First-principles data

Compound, System, Method, Remark, "Vacuum level shift relative to the unmodified surface, referenced to the electrostatic potential deep in the slab [eV]"
F-containing a-HfO₂ after O → 2 F exchange at 3.3 O/nm² (rearranged structure), lateral cell area of 1.20 nm², rev-vdW-DF2//r²SCAN+rVV10, "a rebuilt layer, which a real surface needn't reach; one patch of a glass that a learned potential made; the slab may be too thin", 0.47
"initially bare Ge(100), with buckled dimers (p(2×2)), after adsorbing 0.8 HF per nm²", 1.28 nm² cell, HSE06//r²SCAN+rVV10, r2SCAN+rVV10 missed its lab check on level shifts, 0.31
"a rearranged form of amorphous InGaZnO4 with OH, after adsorbing 5.2 HCl per nm²", 1.16 nm² cell, HSE06//r²SCAN+rVV10, "a rebuilt layer, which a real surface needn't reach; one patch of a glass that a learned potential made", 1.62
initially bare (110) surface of rutile TiO₂ after exchanging 7.8 oxygen atoms per square nanometer for 2 fluorine atoms apiece, lateral cell area of 1.15 nm², RPBE//r²SCAN+rVV10, "a rebuilt layer, which a real surface needn't reach; sensitive to the slab's thickness", 1.41
"2×1-reconstructed Si₀.₅Ge₀.₅(100) surface, one H on each dimer atom, after it has adsorbed 4.9 HF per nm²", lateral cell area of 1.23 nm², rev-vdW-DF2//r²SCAN+rVV10, "a rebuilt layer, which a real surface needn't reach; one random arrangement of the alloy; r2SCAN+rVV10 missed its lab check on level shifts", 0.45
"initially bare bixbyite In2O3(111), after adsorbing 10.1 HCl per nm²", 1.78 nm² cell, HSE06//r²SCAN+rVV10, "a rebuilt layer, which a real surface needn't reach", 2.20
"H-terminated Si(100)-(2×1), one H per dimer atom, with 1.7 HCl per nm² adsorbed", lateral cell area of 1.18 nm², rev-vdW-DF2//r²SCAN+rVV10, "a rebuilt layer, which a real surface needn't reach; r2SCAN+rVV10 missed its lab check on level shifts", 0.36
restructured a-SiO₂ terminated by free OH after adsorption of 5.5 HF molecules per nm², lateral cell area of 1.45 nm², rev-vdW-DF2//r²SCAN+rVV10, "a rebuilt layer, which a real surface needn't reach; one patch of a glass that a learned potential made", 0.17
"hydroxylated wurtzite-structure ZnO(0001) with 5.6 bridging OH per nm², following replacement of 3.7 OH per nm² with F", lateral cell area of 1.08 nm², RPBE//r²SCAN+rVV10, the polar slab has an unscreened field, 1.62
OH-terminated β-Ga₂O₃(010) (5.8 terminal and 5.8 bridging groups per nm²) with 4.4 HCl adsorbed per nm², lateral cell area of 1.37 nm², HSE06//r²SCAN+rVV10, -, 1.20
a-Al₂O₃ with surface OH (rearranged structure) after OH → Br exchange at 0.9 sites/nm², lateral cell area of 1.11 nm², rev-vdW-DF2//r²SCAN+rVV10, one patch of a glass that a learned potential made, 0.32
H/AlN(101̄0) with 4.3 H atoms nm⁻² adsorbed on the originally clean surface, lateral cell area of 0.93 nm², RPBE//r²SCAN+rVV10, -, 0.42
1L-MoS₂ after adsorption of 8.6 Cl/nm², lateral cell area of 1.40 nm², r²SCAN+rVV10, "a rebuilt layer, which a real surface needn't reach", 1.31
"originally adsorbate-free diamond(100) with rows of non-buckled dimers in 2×1 order, with 7.9 F nm⁻² added by adsorption", lateral cell area of 1.01 nm², RPBE//r²SCAN+rVV10, r2SCAN+rVV10 missed its lab check on level shifts; r2SCAN+rVV10's magnetism here may be an artefact, 0.88
"4H-SiC(0001), with one H on each top Si atom, after adsorbing 6.1 O per nm²", lateral cell area of 0.98 nm², r²SCAN+rVV10, "a rebuilt layer, which a real surface needn't reach; on the hexagonally stacked one of this polytype's two terraces; this coverage is unstable against its neighbours, or a lower structure was missed; this method missed its lab check on level shifts", -2.08
GaN(0001) (0.75 ML OH and 0.25 ML H₂O filling the Ga top sites) + 3.8 HCl adsorbed per nm², lateral cell area of 1.05 nm², RPBE//r²SCAN+rVV10, "a rebuilt layer, which a real surface needn't reach; the polar slab has an unscreened field; the starting surface has a lower form", 1.56
"hydroxylated monoclinic ZrO2(-111), with 4.5 bridging OH per nm², after replacing 3.0 OH per nm² by F", 1.33 nm² cell, r²SCAN+rVV10, -, 0.40
"hydroxylated rutile SnO2(110), with 4.7 terminal OH and 4.7 bridging OH per nm², after replacing 7.0 OH per nm² by F", lateral cell area of 1.29 nm², HSE06//r²SCAN+rVV10, sensitive to the slab's thickness, 1.82
"rearranged form of bare β-Si3N4(0001), after replacing 2 N by 3 O at 4.0 places per nm²", lateral cell area of 1.50 nm², rev-vdW-DF2//r²SCAN+rVV10, "a rebuilt layer, which a real surface needn't reach", 0.28
"hydroxyl-covered MgO(111) with a starting bridging OH coverage of 13.1 nm⁻², after HF adsorption to 8.7 nm⁻²", lateral cell area of 0.92 nm², HSE06//r²SCAN+rVV10, "a rebuilt layer, which a real surface needn't reach", 3.46
"restructured, hydroxylated h-La₂O₃(0001) surface bearing OH, after OH-to-Br exchange at 5.0 sites per nm²", lateral cell area of 1.20 nm², rev-vdW-DF2//r²SCAN+rVV10, "a rebuilt layer, which a real surface needn't reach", 2.56